DFT results

With r²SCAN, we obtain for the 6 Zn atoms in amorphous indium gallium zinc oxide with an atomic ratio of In:Ga:Zn = 10:1:1 (defect-free, melt-quenched sample 2) (remark: not checked against measurements; a learned potential made the glass) a standard deviation of the initial-state Zn 1s core-level shift across atoms of 0.29 eV, a minimum initial-state ΔBE(Zn 1s) referenced to the average BE of -0.49 eV and an initial-state EB,max − ⟨EB⟩ for the Zn 1s level of these atoms of 0.41 eV.
Calculations on the 18 Zn atoms in amorphous In-Ga-Zn oxide (In:Ga:Zn = 2:1:1) (defect-free, quenched sample 7) with r²SCAN (remark: not checked against measurements; a learned potential made the glass) yield a standard deviation of the initial-state Zn 1s core-level shift across atoms of 0.28 eV, a minimum initial-state ΔBE(Zn 1s) referenced to the average BE of -0.41 eV and an initial-state EB,max − ⟨EB⟩ for the Zn 1s level of these atoms of 0.70 eV.
Calculations on the 24 Zn atoms in amorphous indium gallium zinc oxide with an atomic ratio of In:Ga:Zn = 1:3:2 (defect-free, melt-quenched sample 3) with r²SCAN (remark: not checked against measurements; a learned potential made the glass) yield a standard deviation of the initial-state Zn 1s core-level shift across atoms of 0.33 eV, a minimum initial-state ΔBE(Zn 1s) referenced to the average BE of -0.68 eV and an initial-state EB,max − ⟨EB⟩ for the Zn 1s level of these atoms of 0.72 eV.
Calculations on the 24 Zn atoms in amorphous InGaZnO4 generated with a cooling rate of 270 K/ps (defect-free, melt-quenched sample 1) with r²SCAN (remark: not checked against measurements; a learned potential made the glass) yield a standard deviation of the initial-state Zn 1s core-level shift across atoms of 0.24 eV, a minimum initial-state ΔBE(Zn 1s) referenced to the average BE of -0.41 eV and an initial-state EB,max − ⟨EB⟩ for the Zn 1s level of these atoms of 0.65 eV.
With r²SCAN, we obtain for the 28 Zn atoms in amorphous In-Ga-Zn oxide (In:Ga:Zn = 2:1:2) (defect-free, quenched sample 3) (remark: not checked against measurements; a learned potential made the glass) a standard deviation of the initial-state Zn 1s core-level shift across atoms of 0.24 eV, a minimum initial-state ΔBE(Zn 1s) referenced to the average BE of -0.46 eV and an initial-state EB,max − ⟨EB⟩ for the Zn 1s level of these atoms of 0.58 eV.